Simulation summary

## GeRhTe₄ (C2/m)
r2SCAN+rVV10 results
energy of formation: -0.24 eV/atom